Compound	Space group	Theory	Result
potassium dicyanamide	No. 5	DD-r²SCANH	calculated band gap 7.98 eV
Cs7 Rb3 Se5	No. 119	DFT-PBE	net spin moment 0.00 μ_B/atom
Cu2 O5 S2 Sc2 Sr3	No. 139	r²SCAN+rVV10	theoretical density 4.89 g/cm3; crystal binding energy relative to isolated atoms 5.77 eV atom⁻¹
Cl1 Fe1 O3 Sr2	No. 129	DFT (r2SCAN)	E_form -2.63 eV atom⁻¹